We ran LDA on Nd-doped wurtzite GaN with Nd on 25% of cation sites (0 GPa, one Ga36Nd12N48 quasirandom supercell, spatially uniform +P to −P switching through P6_3/mmc) (remark: not checked against measurements) and found that its polarisation switching barrier is 350.4 meV per formula unit, its energy difference between the reversed and initial states at fixed dopant positions is 12.1 meV per formula unit and its ferroelectric polarization Ps along c, half of the total reversal 2P_s is 115.4 μC cm⁻².

We ran rev-vdW-DF2 on an adlayer of CH on Al/Cu-terminated η2-CuAl(001) (axes b < c < a) (cell cross-section 1.23 nm^2) (remark: the surface itself rearranges) and found that its work function for an areal density of 11.4 adsorbates per nm² is 3.83 eV and its average Bader charge per adsorbate at a coverage of 11.4 nm⁻² is -1.64 e.

When an O atom (bonded to 1 In and 2 Ga; 1.81 Å from the defect) at interstitial H (charge -1; as a hydroxyl; nearest metals Zn at 2.4 Å, Ga at 2.5 Å, Zn at 2.6 Å, Ga at 2.6 Å and In at 3.1 Å) in amorphous multicomponent oxide with In, Ga and Zn cations in a mole ratio of 1:4:1 is calculated with r²SCAN (remark: such values missed their lab check; a learned potential made the glass; metals trap two of the electrons, and in HSE06 such forms are almost never as stable as charge +1; includes a lasting rearrangement of the glass), the ¹⁷O quadrupolar coupling constant C_Q is -3.60 MHz and the electric-field-gradient (EFG) asymmetry η is 0.89.

We ran DD-r2SCAN on a titanium vacancy in antiferrodistortive STO (total magnetization (μB): 1 for q = -1, 0 for q = -2, metastable minimum for q = -2) (remark: one charge is never the lowest (negative U); depends on the cell's size; may include a distortion of the host itself; such values missed their lab check) and found that its ΔE_rel at q = -1, initial geometry q = -2 is 1.43 eV, its SHR in charge state -1, from the geometry of charge state -2 is 37, its ħω_eff, charge state q = -1, along the -1/-2 configuration coordinate is 33 meV, its ΔE_rel at q = -2, initial geometry q = -1 is 1.54 eV, its SHR in charge state -2, from the geometry of charge state -1 is 38 and its ħω_eff, charge state q = -2, along the -1/-2 configuration coordinate is 36 meV.